First-principles data

We ran r²SCAN on La2PBr2 (space group P-3m1, no. 164) and found that its min. plasma freq. over all directions is 0.48 eV, its maximum plasma frequency over all directions is 3.53 eV, its r.m.s. velocity on the Fermi surface is 5.55 10⁵ m/s, its ρ × λ is 32.9 10⁻¹⁶ Ω m², its (ρλ)_min (best transport axis) is 22.1 10⁻¹⁶ Ω m² and its current spin polarisation (positive for majority spin) is 0.0 %.